At the HSE06 (relaxed in HSE06) level, an O vacancy binding two H atoms in amorphous In-Zn-O (In:Zn = 1:3) (site-averaged) (remark: a learned potential made the glass; not checked against measurements) shows a reaction energy per H for filling the vacancy from H2 gas (negative = favorable), charge state 0 when empty and 0 when filled, Fermi level at the CBM of 0.20 eV and a reaction energy per H for filling the vacancy from H2 gas (negative = favorable), charge state +2 when empty and 0 when filled, Fermi level at the CBM of 0.48 eV.